First-principles data

In$_\text{Ga}$-F$_\text{i}$ in GaN (charge state -1) was studied in r²SCAN, where its average Bader charge of 2 N atoms 1.9 Å from the defect center equals -1.57 e, its average Bader charge of 2 Ga atoms 2.3 Å from the defect center equals 1.69 e, its Bader effective charge of an individual N atom at a distance of 2.6 Å from the defect center equals -1.61 e, its average Bader charge of 2 Ga atoms 2.6 Å from the defect center equals 1.61 e, its average Bader charge of 2 N atoms 2.9 Å from the defect center equals -1.60 e and its Bader effective charge of an individual N atom at a distance of 3.1 Å from the defect center equals -1.61 e.